Within DFT-r2SCAN, an O atom (of a hydroxyl; neighbours Ga at 1.92 Å (which has 5 O), Zn at 2.00 Å (4 O); H at 0.995 Å; 1.0 Å from the defect) at interstitial H (charge +1; as a hydroxyl; nearest metals Ga at 2.3 Å, Zn at 2.5 Å, Zn at 2.9 Å, In at 3.0 Å and In at 3.1 Å) in amorphous mixed oxide of indium, gallium and zinc in the atomic proportions 2:2:1 (remark: not checked against measurements; a learned potential made the glass; without the cell's charged background, about 0.2 eV higher per unit of positive charge; with the core hole its sign may differ) is found to have an O 1s XPS binding energy shift (initial-state approximation) referenced to the mean of all O sites in the defect-free film of 0.81 eV and a ΔE$_{B}$(O 1s, initial state) with respect to the same site in the defect-free cell of 1.12 eV. Within DFT-r2SCAN, an O atom (bonded to 2 In and 2 Zn; 3.64 Å from the defect) at an O vacancy (charge 0; the missing O was bonded to 3 In and 1 Zn; nearest metals In at 1.7 Å, Zn at 1.8 Å, In at 2.2 Å, In at 3.0 Å and In at 3.3 Å) in amorphous In-Zn mixed oxide with a molar In-to-Zn ratio of 2:1 (remark: not checked against measurements; a learned potential made the glass; it may ionize in a larger cell; with the core hole its sign may differ) is found to have an O 1s XPS binding energy shift (initial-state approximation) referenced to the mean of all O sites in the defect-free film of -0.02 eV and a ΔE$_{B}$(O 1s, initial state) with respect to the same site in the defect-free cell of -0.10 eV.